First-principles data

DFT (r2SCAN) run on YSc2N3 [P21/m] finished: hole mass (harmonic mean over directions) = 0.363 m_e
DFT (r2SCAN) run on Pb3Sn2S3Se2 [I4mm] finished: hole mass (harmonic mean over directions) = 0.182 m_e